First-principles data

An O atom (bonded to 2 Ga and 1 Zn; 3.82 Å from the defect) at interstitial H (charge -1; as H on metal; nearest metals Ga at 1.8 Å, In at 2.0 Å, Ga at 2.9 Å, In at 2.9 Å and In at 3.0 Å) in amorphous InGaZnO4 was studied in r²SCAN (remark: not checked against measurements; a learned potential made the glass; usually not the lowest form at this charge; without the cell's charged background, about 0.2 eV higher per unit of positive charge; with the core hole its sign may differ), where its initial-state ΔBE(O 1s) vs. the O mean in the defect-free film equals 0.24 eV and its O 1s binding energy shift in the initial-state approximation, relative to the same atom without the defect equals -0.06 eV.